* SiO₂ on pseudomorphic Si₀.₅Ge₀.₅(001) with the in-plane lattice constant of Si, Si dangling bond (backed by two Si and one Ge, a centre of the Pb family) near the interface, 0.9 Å into the Si0.5Ge0.5 from interface 1, total charge +1, reaction: Si-H + H on an anion → bare Si + H2: HISS (remark: one path at one site in one model; the same calculation in HSE06 missed its lab check) transition-state energy relative to an isolated neutral dangling bond, gas-phase H₂ and a hole at the valence-band maximum of Si₀.₅Ge₀.₅ 0.53 eV, product-state energy referenced to the neutral dangling bond alone, gaseous H₂ and a hole at the valence band edge of Si₀.₅Ge₀.₅ 0.35 eV